First-principles data

formula & space group & theory & remark & average electron effective mass [m₀] \\
\hline
MgGa2SnN4 & Pmm2 & TASK & - & 0.18 \\
NaIrS$_{2}$ & P$\bar{3}$m1 & r2SCAN+D3(BJ)-ATM & - & 0.41 \\
Al$_{2}$CS & I$\bar{4}$2d & DFT-PBEsol & - & 0.32 \\
Sr3Al2O6 & I4/mmm & r2SCAN+rVV10 & - & 0.61 \\
BaTiP2O8 & P-3m1 & DFT (r2SCAN) & doubtful & 1.29 \\
AlGa$_{2}$PSb$_{2}$ & I$\bar{4}$m2 & hybrid DFT (HSE06) & - & 0.21 \\
ScAgSSe & Cm & optPBE-vdW & - & 0.54 \\
SrYAgSeTe$_{2}$ & Cmcm & DFT-PBEsol & - & 0.57 \\
RbNa2H3 & Immm & DFT (r2SCAN) & - & 0.68 \\
Cs$_{6}$OS$_{2}$ & P$\bar{3}$m1 & r2SCAN+D4 & - & 0.46 \\
Y$_{2}$SiMoO$_{8}$ & I$\bar{4}$ & DFT (LDA) & - & 2.55 \\
In2GaAlSe4 & C2 & DFT-PBEsol & - & 0.31 \\
RbTaAs$_{2}$ & I$\bar{4}$2d & TASK & - & 0.48 \\
GaSbNAs & Pmn21 & hybrid DFT (HSE06) & - & 0.26 \\
LaLuV$_{2}$O$_{8}$ & I$\bar{4}$m2 & DFT (r2SCAN) & - & 1.23 \\
B$_{7}$P$_{2}$As$_{3}$Sb$_{2}$ & R3m & LAK & - & 0.33 \\